When Al5Sb2As3 [Cm] is calculated with WC, the mean electron effective mass is 0.33 m_e.